restructured a-HfO2 with F after adsorption of 1.7 HF molecules per nm², surface unit cell of 1.20 nm² / r²SCAN+rVV10 (remark: a rebuilt layer, which a real surface needn't reach; one patch of a glass that a learned potential made) / number of back bonds broken in the simulation cell: 9
gaseous Sc(OH)3, name: trihydroxoscandium / binary-encounter-Bethe (BEB) theory on Hartree-Fock orbitals with an ωB97M-V threshold (remark: not checked against measurements; Hartree-Fock's electronic state may differ from DFT's) / Maxwellian electron-impact ionization rate coefficient at Te = 2 eV: 1.1e-16 m³/s / Maxwellian electron-impact ionization rate coefficient at Te = 3 eV: 1.2e-15 m³/s / Maxwellian electron-impact ionization rate coefficient at Te = 5 eV: 8.9e-15 m³/s / Maxwellian electron-impact ionization rate coefficient at Te = 10 eV: 5.2e-14 m³/s